Simulation summary

* C at the Σ5 (001) twist grain boundary in fcc Cu, 1.56 solute atoms per nm²: RPBE (remark: the same calculation in r2SCAN missed its lab check) segregation energy from its most stable site in bulk Cu (negative if bound) (most stable site) -0.60 eV